Simulation summary

| compound | symmetry | system | method | remark | result |
|---|---|---|---|---|---|
| ZrAuZn4 | P6/mmm | +1.6% biaxial strain in the (11-20) plane, other dimensions held | PET-MAD-S 1.6 (machine-learned potential) | without LO-TO splitting | highest Γ-point phonon frequency 222 cm^-1 |
| Na2PtP2 | Cmcm | - | PET-OMAD-S (machine-learned potential) | - | enthalpy of formation -0.45 eV atom⁻¹ |
| Ag2ZnGeS2Se2 | Fmm2, No. 42 | - | PET-OMAD-S (machine-learned potential) | - | G_H 19.29 GPa; Hill-averaged Young's modulus 52.40 GPa; isotropic Poisson ratio (VRH) 0.358; polycrystalline longitudinal sound velocity 4.052 km s⁻¹; isotropic aggregate V_S 1.905 km s⁻¹; θ_D^el 226.2 K |
| Y2ScInN4 | P4/mmm, No. 123 | +1.5% biaxial strain parallel to (001) | r2SCAN | - | cell length a 4.836 Å; cell length c 4.700 Å; D_calc 5.946 g/cm3; mean distance to the closest neighbouring atom 2.350 Å; min. In–1NN distance 2.350 Å; distance from In to its farthest first-shell neighbor 2.418 Å |